Formula  Symmetry  Case  experiment  Method  Remark  Result
Li₃Sb  Fm3̄m  -  band gap 1.25 eV (β)  HSE06 with spin-orbit coupling  -  theoretical band gap E_g 0.98 eV
NbMnGe  P6̄2m  -  -  r2SCAN  -  density 7.93 g/cm3; energy relative to competing phases -58 meV atom⁻¹; cohesive energy 4.95 eV per atom; DOS(E_F) 0.57 per eV per atom
Sc2MgIr3  Cmmm  (100) surface  -  r2SCAN  -  work function 4.26 eV
Eu₇Er₈TaTe₁₆  R3̄m  -  -  r²SCAN+rVV10  4f moments left out  largest atom-resolved magnetic moment 6.91 μ_B; J_s 0.10 T; abs((N_↑ − N_↓)/(N_↑ + N_↓)) at E_F 3 %; FM stabilisation energy against the most favourable competing order -13 meV per magnetic atom
Bi₂MgS₄  Fd3̄m  -  -  HSE06  -  theoretical band gap E_g 2.28 eV
Na₃SrTa₄O₁₂  Amm2  (013) facet  -  r2SCAN  -  surface energy σ 1.23 J/m^2
BiSb₂  P3̄m1  -  -  r²SCAN+rVV10  -  G-modulus 23 GPa; elastic modulus 58 GPa
La₂Co₂Te  P6₃/mmc  -  -  r2SCAN  -  bulk modulus B 68 GPa